DFT results

[DFT-r2SCAN] tetragonal PdCd15Ge8Si8P32 [No. 81], (112) face (remark: may be polar): surface energy per unit area = 0.84 J m-2
[DFT-r2SCAN] monoclinic ZnGa7Al7PbAs16 [No. 5], (001) face: surface energy per unit area = 0.79 J m-2
[DFT-r2SCAN] trigonal Cr2B9P13 [No. 156], (11-22) face, treated as non-magnetic (remark: may be polar): surface energy per unit area = 1.98 J m-2
[DFT-r2SCAN] Ba4CeMn3(PO4)8 [C2/m], (001) surface (remark: may be polar): surface energy per unit area = 0.71 J m-2
[DFT-PBEsol] hexagonal NbPd3 [No. 194], (0001) face: surface energy per unit area = 1.91 J m-2
[DFT-r2SCAN] hexagonal MnPd3 [No. 194], (30-31) face: surface energy per unit area = 1.59 J m-2
[r²SCAN+rVV10] cubic Sc4C3 [No. 220], (100) face: surface energy per unit area = 2.10 J m-2
[r²SCAN+U+rVV10] orthorhombic CuCrO4 [No. 74], (001) face: surface energy per unit area = 0.34 J m-2
[DFT-r2SCAN] orthorhombic Ag2SiTe3 [No. 36], (100) face: surface energy per unit area = 0.15 J m-2
[DFT-r2SCAN] rhombohedral BaBeO2 [No. 167], (10-11) face: surface energy per unit area = 0.67 J m-2
[DFT-r2SCAN] rhombohedral KSiF5 [No. 160], (11-20) face: surface energy per unit area = 0.18 J m-2
[r²SCAN+rVV10] monoclinic NbMoTe3I [No. 12], (40-1) face: surface energy per unit area = 0.25 J m-2